Mg2Cd2ZnTe5 (R3m) by HISS+SOC → computed band gap 1.97 eV
Zn2Sn2SbP3 (C2) by DFT (r2SCAN) → mean electron effective mass 0.07 electron masses